compound; symmetry; system; method; remark; result
monoclinic hafnium oxide; P2₁/c; Sr–Ti defect pair (Sr_Hf–Ti_Hf), charge -2, atom: Sr with 7 O at 2.28 to 2.50 Å, part of the defect; HSE06 ΔSCF on r²SCAN geometries; such values missed their lab check, which had only other elements; Sr 3d core-level binding energy shift relative to substitutional Sr on the Hf site in charge state -2 0.34 eV
rhombohedral perovskite lanthanum aluminate; -; Sr–H defect pair (Sr_La–Hᵢ), charge 0, atom: Sr with 1 H at 2.27 Å, 12 O at 2.53 to 2.97 Å and 1 Al at 3.13 Å, part of the defect; r²SCAN ΔSCF; such values missed their lab check, which had only other elements; "Sr 3d core-level binding energy shift relative to substitutional Sr on the La site in charge state -1 0.12 eV; initial-state Sr 3d binding-energy shift with respect to the Sr_La defect with charge -1 0.15 eV; core-hole screening contribution to the Sr 3d binding-energy shift with respect to substitutional Sr_La with charge -1 -0.03 eV"